Relaxed structures from a DFT study of an adatom of Au on free-standing monolayer MoSi2N4

They can include metastable forms and reference structures, such as a clean host or a free molecule. Learned potentials proposed many of the starting structures, and made any amorphous part.

A slab (AuMo36N144Si72, charge +1), relaxed in rev-vdW-DF2:
253
Lattice="17.4158 0 0 -8.7079 15.0825 0 0 0 23" pbc="T T F"
N 1.452 0.838 6.934
N 4.354 0.838 6.938
N 7.257 0.838 6.938
N 10.159 0.838 6.938
N 13.061 0.838 6.934
N 15.965 0.838 6.934
N 0 3.352 6.934
N 2.903 3.352 6.937
N 5.805 3.352 6.938
N 8.708 3.352 6.938
N 11.61 3.352 6.937
N 14.513 3.352 6.934
N -1.451 5.866 6.935
N 1.452 5.865 6.938
N 4.354 5.865 6.938
N 7.257 5.866 6.937
N 10.159 5.865 6.938
N 13.062 5.865 6.938
N -2.903 8.379 6.937
N 0 8.379 6.937
N 2.903 8.379 6.938
N 5.805 8.379 6.938
N 8.708 8.379 6.938
N 11.61 8.379 6.938
N -4.354 10.893 6.937
N -1.451 10.893 6.936
N 1.451 10.893 6.937
N 4.354 10.893 6.938
N 7.257 10.893 6.937
N 10.159 10.893 6.938
N -5.805 13.406 6.935
N -2.902 13.407 6.937
N 0 13.407 6.937
N 2.902 13.406 6.936
N 5.805 13.406 6.934
N 8.708 13.406 6.934
Si 0.001 1.676 7.424
Si 2.903 1.676 7.429
Si 5.806 1.676 7.431
Si 8.708 1.676 7.431
Si 11.61 1.676 7.429
Si 14.513 1.676 7.424
Si -1.451 4.191 7.426
Si 1.452 4.19 7.429
Si 4.355 4.19 7.431
Si 7.257 4.19 7.431
Si 10.159 4.19 7.431
Si 13.061 4.19 7.429
Si -2.903 6.704 7.429
Si 0 6.704 7.429
Si 2.903 6.703 7.431
Si 5.806 6.703 7.431
Si 8.708 6.703 7.431
Si 11.61 6.703 7.431
Si -4.354 9.217 7.43
Si -1.451 9.217 7.43
Si 1.451 9.217 7.43
Si 4.354 9.217 7.431
Si 7.257 9.217 7.431
Si 10.159 9.217 7.431
Si -5.805 11.73 7.429
Si -2.902 11.731 7.43
Si 0 11.731 7.43
Si 2.902 11.73 7.429
Si 5.805 11.73 7.429
Si 8.708 11.73 7.429
Si -7.256 14.244 7.426
Si -4.353 14.245 7.429
Si -1.451 14.245 7.43
Si 1.451 14.245 7.43
Si 4.353 14.244 7.425
Si 7.257 14.244 7.424
N 0.002 1.677 9.173
N 2.901 1.678 9.178
N 5.805 1.677 9.178
N 8.708 1.677 9.178
N 11.612 1.678 9.178
N 14.511 1.677 9.173
N -1.451 4.191 9.174
N 1.452 4.188 9.178
N 4.354 4.19 9.178
N 7.257 4.19 9.178
N 10.159 4.19 9.178
N 13.061 4.188 9.178
N -2.903 6.703 9.177
N 0 6.703 9.177
N 2.903 6.703 9.178
N 5.805 6.703 9.178
N 8.708 6.703 9.178
N 11.61 6.703 9.178
N -4.354 9.217 9.177
N -1.451 9.217 9.177
N 1.452 9.217 9.177
N 4.355 9.217 9.178
N 7.257 9.217 9.178
N 10.159 9.217 9.178
N -5.806 11.731 9.177
N -2.903 11.731 9.177
N 0 11.731 9.177
N 2.903 11.731 9.177
N 5.808 11.731 9.178
N 8.706 11.731 9.178
N -7.255 14.244 9.174
N -4.354 14.245 9.177
N -1.451 14.245 9.177
N 1.451 14.245 9.177
N 4.353 14.244 9.174
N 7.257 14.243 9.173
Mo 0.001 0 10.414
Mo 2.903 -0.001 10.421
Mo 5.806 0 10.422
Mo 8.708 0 10.422
Mo 11.61 -0.001 10.421
Mo 14.513 0 10.414
Mo -1.451 2.515 10.414
Mo 1.452 2.514 10.424
Mo 4.354 2.514 10.423
Mo 7.257 2.514 10.423
Mo 10.159 2.514 10.423
Mo 13.062 2.514 10.424
Mo -2.902 5.028 10.421
Mo 0 5.028 10.421
Mo 2.903 5.028 10.423
Mo 5.805 5.028 10.423
Mo 8.708 5.028 10.423
Mo 11.611 5.028 10.423
Mo -4.354 7.542 10.422
Mo -1.451 7.541 10.422
Mo 1.452 7.542 10.422
Mo 4.354 7.541 10.423
Mo 7.257 7.541 10.423
Mo 10.159 7.541 10.423
Mo -5.805 10.055 10.422
Mo -2.902 10.055 10.422
Mo 0 10.055 10.422
Mo 2.903 10.055 10.422
Mo 5.805 10.055 10.423
Mo 8.708 10.055 10.423
Mo -7.256 12.569 10.421
Mo -4.354 12.569 10.422
Mo -1.451 12.569 10.422
Mo 1.451 12.569 10.422
Mo 4.353 12.569 10.421
Mo 7.257 12.569 10.424
N -0.018 1.666 11.665
N 2.901 1.675 11.667
N 5.805 1.676 11.667
N 8.708 1.676 11.667
N 11.612 1.675 11.667
N 14.531 1.666 11.665
N -1.451 4.187 11.664
N 1.45 4.189 11.667
N 4.354 4.189 11.668
N 7.257 4.19 11.668
N 10.16 4.189 11.668
N 13.064 4.189 11.667
N -2.902 6.703 11.667
N 0 6.703 11.667
N 2.902 6.703 11.667
N 5.805 6.703 11.668
N 8.708 6.703 11.668
N 11.611 6.704 11.667
N -4.354 9.217 11.667
N -1.451 9.217 11.667
N 1.451 9.217 11.667
N 4.354 9.217 11.667
N 7.257 9.218 11.668
N 10.159 9.217 11.667
N -5.806 11.731 11.667
N -2.903 11.731 11.667
N 0 11.731 11.667
N 2.903 11.731 11.667
N 5.805 11.733 11.667
N 8.708 11.733 11.667
N -7.259 14.246 11.664
N -4.355 14.245 11.667
N -1.451 14.245 11.667
N 1.452 14.245 11.667
N 4.356 14.246 11.664
N 7.257 14.265 11.665
Si 0.043 1.701 13.389
Si 2.915 1.679 13.411
Si 5.808 1.677 13.412
Si 8.705 1.677 13.412
Si 11.598 1.679 13.411
Si 14.47 1.701 13.389
Si -1.451 4.197 13.403
Si 1.46 4.199 13.411
Si 4.358 4.192 13.413
Si 7.257 4.191 13.413
Si 10.155 4.192 13.413
Si 13.053 4.199 13.411
Si -2.903 6.707 13.411
Si 0.001 6.707 13.411
Si 2.905 6.706 13.412
Si 5.806 6.703 13.413
Si 8.707 6.703 13.413
Si 11.608 6.706 13.412
Si -4.353 9.217 13.412
Si -1.451 9.218 13.412
Si 1.451 9.217 13.412
Si 4.353 9.214 13.412
Si 7.257 9.213 13.413
Si 10.16 9.214 13.412
Si -5.803 11.729 13.411
Si -2.902 11.73 13.412
Si -0.001 11.73 13.412
Si 2.9 11.729 13.411
Si 5.802 11.719 13.411
Si 8.712 11.719 13.411
Si -7.25 14.241 13.403
Si -4.351 14.244 13.411
Si -1.451 14.244 13.412
Si 1.448 14.244 13.411
Si 4.347 14.241 13.404
Si 7.257 14.195 13.389
N 1.456 0.838 13.911
N 4.357 0.837 13.911
N 7.257 0.837 13.91
N 10.156 0.837 13.911
N 13.057 0.838 13.911
N 15.965 0.838 13.939
N 0.002 3.356 13.911
N 2.904 3.353 13.911
N 5.806 3.352 13.91
N 8.707 3.352 13.91
N 11.609 3.353 13.911
N 14.511 3.356 13.911
N -1.451 5.865 13.909
N 1.452 5.868 13.911
N 4.354 5.866 13.91
N 7.257 5.866 13.911
N 10.159 5.866 13.91
N 13.061 5.868 13.911
N -2.902 8.38 13.909
N 0 8.38 13.909
N 2.902 8.38 13.91
N 5.805 8.379 13.91
N 8.708 8.379 13.91
N 11.611 8.38 13.91
N -4.353 10.893 13.909
N -1.451 10.893 13.909
N 1.451 10.893 13.909
N 4.352 10.891 13.911
N 7.257 10.892 13.911
N 10.161 10.891 13.911
N -5.806 13.407 13.909
N -2.902 13.406 13.909
N 0 13.406 13.909
N 2.903 13.407 13.909
N 5.803 13.403 13.911
N 8.71 13.403 13.911
Au 15.965 0.839 16.066

A slab (AuMo36N144Si72, net moment 1 μB), relaxed in r2SCAN+rVV10:
253
Lattice="17.3378 0 0 -8.6689 15.015 0 0 0 23" pbc="T T F"
N 1.445 0.834 6.877
N 4.334 0.834 6.876
N 7.224 0.834 6.876
N 10.114 0.834 6.876
N 13.004 0.834 6.877
N 15.893 0.834 6.878
N 0 3.337 6.877
N 2.89 3.337 6.876
N 5.779 3.337 6.875
N 8.669 3.337 6.875
N 11.559 3.337 6.876
N 14.448 3.337 6.877
N -1.445 5.839 6.876
N 1.445 5.839 6.876
N 4.334 5.839 6.875
N 7.224 5.839 6.875
N 10.114 5.839 6.875
N 13.003 5.839 6.876
N -2.89 8.342 6.876
N 0 8.342 6.876
N 2.89 8.342 6.876
N 5.779 8.342 6.875
N 8.669 8.342 6.875
N 11.559 8.342 6.876
N -4.335 10.844 6.876
N -1.445 10.844 6.876
N 1.445 10.844 6.876
N 4.335 10.844 6.876
N 7.224 10.844 6.876
N 10.114 10.844 6.876
N -5.779 13.347 6.876
N -2.89 13.347 6.876
N 0 13.347 6.876
N 2.89 13.347 6.876
N 5.779 13.347 6.877
N 8.669 13.347 6.877
Si 0 1.668 7.373
Si 2.89 1.669 7.372
Si 5.779 1.668 7.371
Si 8.669 1.668 7.371
Si 11.559 1.669 7.372
Si 14.448 1.668 7.373
Si -1.445 4.171 7.372
Si 1.445 4.171 7.372
Si 4.335 4.171 7.371
Si 7.224 4.171 7.371
Si 10.114 4.171 7.371
Si 13.003 4.171 7.372
Si -2.89 6.673 7.372
Si 0 6.673 7.372
Si 2.89 6.673 7.371
Si 5.779 6.673 7.371
Si 8.669 6.673 7.371
Si 11.559 6.673 7.371
Si -4.334 9.176 7.372
Si -1.445 9.176 7.372
Si 1.445 9.176 7.372
Si 4.334 9.176 7.371
Si 7.224 9.176 7.371
Si 10.114 9.176 7.371
Si -5.779 11.678 7.372
Si -2.89 11.678 7.372
Si 0 11.678 7.372
Si 2.89 11.678 7.372
Si 5.779 11.678 7.372
Si 8.669 11.678 7.372
Si -7.224 14.181 7.372
Si -4.334 14.181 7.372
Si -1.445 14.181 7.372
Si 1.445 14.181 7.372
Si 4.335 14.181 7.372
Si 7.224 14.181 7.373
N 0 1.669 9.108
N 2.889 1.669 9.107
N 5.779 1.668 9.106
N 8.669 1.668 9.106
N 11.559 1.669 9.107
N 14.448 1.669 9.108
N -1.445 4.171 9.107
N 1.445 4.17 9.107
N 4.335 4.171 9.106
N 7.224 4.171 9.105
N 10.114 4.171 9.106
N 13.003 4.17 9.107
N -2.89 6.673 9.106
N 0 6.673 9.106
N 2.89 6.673 9.106
N 5.779 6.673 9.105
N 8.669 6.673 9.105
N 11.559 6.673 9.106
N -4.334 9.176 9.106
N -1.445 9.176 9.106
N 1.445 9.176 9.106
N 4.334 9.176 9.106
N 7.224 9.176 9.106
N 10.114 9.176 9.106
N -5.779 11.678 9.106
N -2.89 11.678 9.106
N 0 11.678 9.106
N 2.89 11.678 9.106
N 5.78 11.678 9.107
N 8.668 11.678 9.107
N -7.224 14.181 9.107
N -4.335 14.181 9.107
N -1.445 14.181 9.106
N 1.445 14.181 9.106
N 4.335 14.181 9.107
N 7.224 14.181 9.108
Mo 7.224 2.503 10.35
Mo 5.779 5.005 10.35
Mo 8.669 5.005 10.35
Mo 4.335 7.507 10.35
Mo 7.224 7.507 10.35
Mo 10.114 7.507 10.35
Mo 0.001 0 10.352
Mo 2.89 0 10.351
Mo 5.779 0 10.35
Mo 8.669 0 10.35
Mo 11.558 0 10.351
Mo 14.448 0 10.352
Mo -1.445 2.503 10.352
Mo 1.445 2.503 10.352
Mo 4.335 2.503 10.35
Mo 10.113 2.503 10.35
Mo 13.003 2.503 10.352
Mo -2.89 5.005 10.351
Mo 0 5.005 10.351
Mo 2.89 5.005 10.35
Mo 11.558 5.005 10.35
Mo -4.335 7.508 10.35
Mo -1.445 7.508 10.351
Mo 1.445 7.508 10.35
Mo -5.779 10.01 10.35
Mo -2.89 10.01 10.351
Mo 0 10.01 10.351
Mo 2.89 10.01 10.35
Mo 5.779 10.009 10.35
Mo 8.669 10.009 10.35
Mo -7.224 12.512 10.351
Mo -4.334 12.513 10.351
Mo -1.445 12.513 10.351
Mo 1.445 12.513 10.351
Mo 4.334 12.512 10.351
Mo 7.224 12.512 10.352
N -0.003 1.667 11.598
N 2.891 1.669 11.595
N 5.78 1.669 11.594
N 8.669 1.669 11.594
N 11.557 1.669 11.595
N 14.451 1.667 11.598
N -1.445 4.171 11.595
N 1.446 4.172 11.595
N 4.335 4.171 11.594
N 7.224 4.171 11.594
N 10.113 4.171 11.594
N 13.002 4.172 11.595
N -2.89 6.674 11.595
N 0 6.674 11.595
N 2.89 6.674 11.594
N 5.779 6.673 11.594
N 8.669 6.673 11.594
N 11.558 6.674 11.594
N -4.335 9.176 11.595
N -1.445 9.176 11.595
N 1.445 9.176 11.595
N 4.335 9.175 11.594
N 7.224 9.175 11.594
N 10.114 9.175 11.594
N -5.779 11.678 11.595
N -2.89 11.678 11.595
N 0 11.678 11.595
N 2.89 11.678 11.595
N 5.779 11.677 11.595
N 8.669 11.677 11.595
N -7.224 14.181 11.595
N -4.334 14.181 11.595
N -1.445 14.181 11.595
N 1.445 14.181 11.595
N 4.334 14.181 11.595
N 7.224 14.184 11.598
Si 0.02 1.68 13.328
Si 2.895 1.669 13.33
Si 5.781 1.669 13.329
Si 8.668 1.669 13.329
Si 11.553 1.669 13.33
Si 14.428 1.68 13.328
Si -1.445 4.174 13.33
Si 1.449 4.175 13.33
Si 4.336 4.172 13.329
Si 7.224 4.171 13.329
Si 10.112 4.172 13.329
Si 13 4.175 13.33
Si -2.89 6.674 13.33
Si 0 6.675 13.33
Si 2.89 6.674 13.329
Si 5.78 6.673 13.329
Si 8.669 6.673 13.329
Si 11.558 6.674 13.329
Si -4.334 9.176 13.33
Si -1.445 9.176 13.33
Si 1.445 9.176 13.33
Si 4.334 9.175 13.329
Si 7.224 9.174 13.329
Si 10.114 9.175 13.329
Si -5.778 11.678 13.33
Si -2.889 11.678 13.33
Si 0 11.678 13.33
Si 2.889 11.678 13.33
Si 5.777 11.673 13.33
Si 8.671 11.673 13.33
Si -7.222 14.18 13.33
Si -4.333 14.181 13.33
Si -1.445 14.181 13.33
Si 1.444 14.181 13.33
Si 4.332 14.18 13.33
Si 7.224 14.157 13.328
N 1.45 0.834 13.822
N 4.337 0.834 13.825
N 7.224 0.834 13.824
N 10.111 0.834 13.825
N 12.998 0.834 13.823
N 15.893 0.834 13.814
N 0.002 3.342 13.822
N 2.891 3.338 13.824
N 5.78 3.337 13.824
N 8.668 3.337 13.824
N 11.557 3.338 13.824
N 14.446 3.342 13.822
N -1.445 5.841 13.825
N 1.446 5.842 13.825
N 4.335 5.84 13.824
N 7.224 5.839 13.824
N 10.113 5.84 13.824
N 13.002 5.842 13.825
N -2.89 8.342 13.825
N 0 8.342 13.825
N 2.889 8.342 13.824
N 5.779 8.341 13.824
N 8.669 8.341 13.824
N 11.559 8.342 13.824
N -4.334 10.844 13.825
N -1.445 10.844 13.825
N 1.444 10.844 13.825
N 4.333 10.842 13.825
N 7.224 10.842 13.824
N 10.115 10.842 13.825
N -5.778 13.346 13.825
N -2.889 13.346 13.825
N 0 13.346 13.825
N 2.889 13.346 13.825
N 5.776 13.342 13.822
N 8.672 13.342 13.822
Au 15.893 0.838 16.125

A slab (AuMo36N144Si72, net moment 1 μB), relaxed in rev-vdW-DF2:
253
Lattice="17.4158 0 0 -8.7079 15.0825 0 0 0 23" pbc="T T F"
N 1.451 0.838 6.816
N 4.354 0.838 6.815
N 7.257 0.838 6.815
N 10.16 0.838 6.815
N 13.062 0.838 6.816
N 15.965 0.838 6.816
N 0 3.351 6.816
N 2.903 3.352 6.815
N 5.805 3.352 6.814
N 8.708 3.352 6.814
N 11.611 3.352 6.815
N 14.513 3.351 6.816
N -1.451 5.865 6.815
N 1.451 5.865 6.815
N 4.354 5.865 6.814
N 7.257 5.865 6.814
N 10.159 5.865 6.814
N 13.062 5.865 6.815
N -2.903 8.379 6.815
N 0 8.379 6.815
N 2.903 8.379 6.815
N 5.805 8.379 6.814
N 8.708 8.379 6.814
N 11.611 8.379 6.815
N -4.354 10.893 6.815
N -1.451 10.893 6.815
N 1.451 10.893 6.815
N 4.354 10.893 6.815
N 7.257 10.893 6.815
N 10.159 10.893 6.815
N -5.805 13.407 6.815
N -2.903 13.407 6.815
N 0 13.407 6.815
N 2.903 13.407 6.815
N 5.805 13.407 6.816
N 8.708 13.407 6.816
Si 0 1.676 7.317
Si 2.903 1.676 7.316
Si 5.805 1.676 7.315
Si 8.708 1.676 7.315
Si 11.611 1.676 7.316
Si 14.513 1.676 7.317
Si -1.451 4.19 7.316
Si 1.451 4.19 7.316
Si 4.354 4.19 7.315
Si 7.257 4.19 7.315
Si 10.159 4.19 7.315
Si 13.062 4.189 7.316
Si -2.903 6.703 7.316
Si 0 6.703 7.316
Si 2.903 6.703 7.315
Si 5.805 6.703 7.315
Si 8.708 6.703 7.315
Si 11.611 6.703 7.315
Si -4.354 9.217 7.316
Si -1.451 9.217 7.316
Si 1.451 9.217 7.316
Si 4.354 9.217 7.315
Si 7.257 9.217 7.315
Si 10.159 9.217 7.315
Si -5.805 11.731 7.316
Si -2.903 11.731 7.316
Si 0 11.731 7.316
Si 2.903 11.731 7.316
Si 5.805 11.731 7.316
Si 8.708 11.731 7.316
Si -7.257 14.245 7.316
Si -4.354 14.245 7.316
Si -1.451 14.245 7.316
Si 1.451 14.245 7.316
Si 4.354 14.245 7.316
Si 7.257 14.245 7.317
N 0 1.676 9.061
N 2.902 1.676 9.06
N 5.805 1.676 9.059
N 8.708 1.676 9.059
N 11.611 1.676 9.06
N 14.513 1.676 9.061
N -1.451 4.189 9.06
N 1.452 4.189 9.06
N 4.354 4.19 9.059
N 7.257 4.19 9.058
N 10.159 4.19 9.059
N 13.062 4.189 9.06
N -2.903 6.703 9.059
N 0 6.703 9.059
N 2.903 6.703 9.059
N 5.805 6.703 9.058
N 8.708 6.703 9.058
N 11.611 6.703 9.059
N -4.354 9.217 9.059
N -1.451 9.217 9.059
N 1.451 9.217 9.059
N 4.354 9.217 9.059
N 7.257 9.217 9.059
N 10.159 9.217 9.059
N -5.805 11.731 9.059
N -2.903 11.731 9.059
N 0 11.731 9.059
N 2.903 11.731 9.059
N 5.806 11.731 9.06
N 8.707 11.731 9.06
N -7.257 14.245 9.06
N -4.354 14.245 9.059
N -1.451 14.245 9.059
N 1.451 14.245 9.059
N 4.354 14.245 9.06
N 7.257 14.244 9.061
Mo 0 0 10.306
Mo 2.903 0 10.305
Mo 5.805 0 10.305
Mo 8.708 0 10.305
Mo 11.61 0 10.305
Mo 14.513 0 10.306
Mo -1.451 2.514 10.306
Mo 1.452 2.514 10.306
Mo 4.354 2.514 10.304
Mo 7.257 2.514 10.304
Mo 10.159 2.514 10.304
Mo 13.062 2.514 10.306
Mo -2.903 5.028 10.305
Mo 0 5.028 10.305
Mo 2.903 5.028 10.304
Mo 5.805 5.028 10.304
Mo 8.708 5.028 10.304
Mo 11.61 5.028 10.304
Mo -4.354 7.541 10.305
Mo -1.451 7.541 10.305
Mo 1.451 7.541 10.305
Mo 4.354 7.541 10.304
Mo 7.257 7.541 10.304
Mo 10.159 7.541 10.304
Mo -5.805 10.055 10.305
Mo -2.903 10.055 10.305
Mo 0 10.055 10.305
Mo 2.903 10.055 10.305
Mo 5.805 10.055 10.305
Mo 8.708 10.055 10.305
Mo -7.257 12.569 10.305
Mo -4.354 12.569 10.305
Mo -1.451 12.569 10.305
Mo 1.451 12.569 10.305
Mo 4.354 12.569 10.305
Mo 7.257 12.568 10.306
N 5.806 1.676 11.55
N 8.708 1.676 11.55
N 4.355 4.19 11.55
N 7.257 4.19 11.55
N 10.159 4.19 11.55
N 5.805 6.703 11.55
N 8.708 6.703 11.55
N 11.61 6.704 11.55
N 7.257 9.216 11.55
N 10.159 9.217 11.55
N -0.003 1.674 11.554
N 2.904 1.676 11.551
N 11.609 1.676 11.551
N 14.517 1.674 11.554
N -1.451 4.19 11.551
N 1.452 4.191 11.551
N 13.061 4.191 11.551
N -2.903 6.703 11.551
N 0 6.704 11.551
N 2.903 6.704 11.55
N -4.354 9.217 11.55
N -1.451 9.217 11.55
N 1.451 9.217 11.55
N 4.354 9.217 11.55
N -5.805 11.731 11.551
N -2.903 11.731 11.55
N 0 11.731 11.55
N 2.903 11.731 11.551
N 5.805 11.73 11.551
N 8.708 11.73 11.551
N -7.256 14.244 11.551
N -4.354 14.245 11.551
N -1.451 14.245 11.55
N 1.451 14.245 11.551
N 4.354 14.244 11.551
N 7.257 14.249 11.554
Si 0.018 1.686 13.294
Si 2.907 1.677 13.295
Si 5.806 1.676 13.294
Si 8.707 1.676 13.294
Si 11.606 1.677 13.295
Si 14.495 1.686 13.294
Si -1.451 4.192 13.294
Si 1.455 4.193 13.294
Si 4.355 4.19 13.294
Si 7.257 4.19 13.293
Si 10.158 4.19 13.294
Si 13.059 4.193 13.294
Si -2.903 6.704 13.295
Si 0 6.704 13.295
Si 2.903 6.704 13.294
Si 5.806 6.703 13.293
Si 8.708 6.703 13.293
Si 11.61 6.704 13.294
Si -4.354 9.217 13.294
Si -1.451 9.217 13.294
Si 1.451 9.217 13.294
Si 4.354 9.216 13.294
Si 7.257 9.216 13.294
Si 10.16 9.216 13.294
Si -5.805 11.73 13.295
Si -2.902 11.731 13.294
Si 0 11.731 13.294
Si 2.902 11.73 13.295
Si 5.804 11.726 13.295
Si 8.71 11.726 13.295
Si -7.255 14.244 13.295
Si -4.353 14.244 13.295
Si -1.451 14.244 13.294
Si 1.45 14.244 13.295
Si 4.352 14.244 13.295
Si 7.257 14.224 13.294
N 1.456 0.838 13.793
N 4.356 0.838 13.795
N 7.257 0.838 13.794
N 10.157 0.838 13.795
N 13.057 0.838 13.793
N 15.964 0.838 13.79
N 0.002 3.357 13.792
N 2.904 3.353 13.794
N 5.806 3.352 13.794
N 8.707 3.352 13.794
N 11.609 3.352 13.794
N 14.511 3.356 13.792
N -1.451 5.867 13.794
N 1.452 5.868 13.795
N 4.354 5.866 13.794
N 7.257 5.865 13.794
N 10.159 5.866 13.794
N 13.061 5.868 13.795
N -2.903 8.38 13.794
N 0 8.38 13.794
N 2.902 8.379 13.794
N 5.805 8.379 13.794
N 8.708 8.379 13.794
N 11.611 8.379 13.794
N -4.353 10.893 13.794
N -1.451 10.893 13.794
N 1.451 10.893 13.794
N 4.353 10.891 13.795
N 7.257 10.891 13.794
N 10.161 10.891 13.795
N -5.804 13.406 13.794
N -2.902 13.406 13.794
N 0 13.406 13.794
N 2.902 13.406 13.795
N 5.802 13.403 13.793
N 8.711 13.403 13.793
Au 15.966 0.843 16.186
